DFT results

rev-vdW-DF2 predicts that Si-terminated MnP-type RhSi(011) (axes b < a < c) precovered with 15.2 F per nm² with adsorbed atomic H (surface cell area 1.58 nm²) (remark: the surface itself rearranges; the layer rearranges into a lower form than its reference; an adsorbed state may be short-lived; the layer has a lower arrangement that the search missed; may include a further rebuilding of the surface; the layer is metastable) has a shortest H-Rh distance (adsorbate H, surface Rh) of 1.68 angstrom.